First-principles data

V3GaC2 (space group P63/mmc) by DFT-r2SCAN → resistivity times mean free path along worst axis 33.5 ×10⁻¹⁶ Ω m²
AgAuSe4Sn2 (space group Fmm2) by r²SCAN+rVV10 → resistivity times mean free path along worst axis 364 ×10⁻¹⁶ Ω m²